formula, space group, system, functional, remark, result, measured
Zn2SSe, P3m1, under biaxial strain of -3% in the (0001) plane, PBE, -, lowest optical phonon at the zone centre (negative if imaginary) 56.73 cm⁻¹; mean electronic relative permittivity 6.508, -
sudburyite (PdSb), -, under biaxial strain of +1.5% in the (10-10) plane, MACE-MPA-0 (machine-learned potential), -, lowest optical phonon at the zone centre (negative if imaginary) 68.23 cm⁻¹, -
AlYO3, R32, "ε = +2.4% along [1-100], all other strain components zero", MACE-MPA-0 (machine-learned potential), -, lowest optical phonon at the zone centre (negative if imaginary) 123.2 cm⁻¹, -
K4Cl3Br, R-3m, -, PBE+D3, -, lowest optical phonon at the zone centre (negative if imaginary) 46.24 cm⁻¹, -
GaInS2, P-6m2, -, PBE+D3, -, lowest optical phonon at the zone centre (negative if imaginary) 46.79 cm⁻¹, -
Ni2NbSc, Pm, -, PET-OMat-S (machine-learned potential), -, lowest optical phonon at the zone centre (negative if imaginary) 144.6 cm⁻¹, -
PtAs2, P-3m1, -, PBE+D3(BJ), -, lowest optical phonon at the zone centre (negative if imaginary) 130.3 cm⁻¹, -
ZrN, P63/mmc, -, PET-MAD-S 1.6 (machine-learned potential), -, lowest optical phonon at the zone centre (negative if imaginary) 169.5 cm⁻¹, -
ZrSi, Cmmm, -, PBE, -, lowest optical phonon at the zone centre (negative if imaginary) 104.3 cm⁻¹, -
hexagonal-diamond Ge, P63/mmc, "(10-10)-plane biaxial strain: -2.4%, cell clamped out of plane", optB86b-vdW, "doubtful: the k-mesh, or the interpolation on it, may be too coarse", lowest optical phonon at the zone centre (negative if imaginary) 36.96 cm⁻¹, -
SnGe2C3, Imm2, on the lattice of SnSi2C3, PBEsol, -, lowest optical phonon at the zone centre (negative if imaginary) 148.2 cm⁻¹; mean electronic relative permittivity 8.006; long-wavelength refractive index (mean over directions) 2.830, -
SnRb2O2, P212121, -, PET-OMat-S+D3(BJ) (machine-learned potential), -, lowest optical phonon at the zone centre (negative if imaginary) 38.15 cm⁻¹, -
cassiterite (SnO2), -, under biaxial strain of +1% in the (001) plane, PBE+D3(BJ), -, lowest optical phonon at the zone centre (negative if imaginary) 82.78 cm⁻¹, -
RuSi2, Fm-3m, keeping the NiSi2 lattice, vdW-DF-cx, -, lowest optical phonon at the zone centre (negative if imaginary) 346.7 cm⁻¹, -
TlY3P4, Pm-3m, -, LDA, -, lowest optical phonon at the zone centre (negative if imaginary) 19.69 cm⁻¹, -
AuYOS, P3m1, -, PBEsol, -, lowest optical phonon at the zone centre (negative if imaginary) -98.06 cm⁻¹, -
BiP, R3m, -, PBEsol, -, lowest optical phonon at the zone centre (negative if imaginary) 122.4 cm⁻¹, -
sinoite (Si2N2O), -, "(100)-plane biaxial strain: +2%, cell clamped out of plane", PBEsol, -, lowest optical phonon at the zone centre (negative if imaginary) 157.0 cm⁻¹; mean electronic relative permittivity 3.388; long-wavelength refractive index (mean over directions) 1.841, "unstrained Si2N2O (sinoite, Cmc21): refractive index 1.855 (at 589 nm, greatest principal value)"
AlCu, P4/mmm, -1% biaxial strain in the (110) plane, PBE, -, lowest optical phonon at the zone centre (negative if imaginary) 224.0 cm⁻¹, -
GaN, R-3m, -, MACE-MPA-0 (machine-learned potential), -, lowest optical phonon at the zone centre (negative if imaginary) 85.42 cm⁻¹, -
SnZrBa6O2, P4/mmm, -, SevenNet-0 (machine-learned potential), -, lowest optical phonon at the zone centre (negative if imaginary) 35.41 cm⁻¹, -
InY2N3, P-3m1, -, PET-MAD-S 1.6 (machine-learned potential), -, lowest optical phonon at the zone centre (negative if imaginary) 98.64 cm⁻¹, -
β-tin Si, I41/amd, -2.4% [110] uniaxial strain, GFN1-xTB (tight binding), -, lowest optical phonon at the zone centre (negative if imaginary) 137.7 cm⁻¹, -
CoMn3, Cmmm, -, SevenNet-l3i5 (machine-learned potential), -, lowest optical phonon at the zone centre (negative if imaginary) -94.79 cm⁻¹, -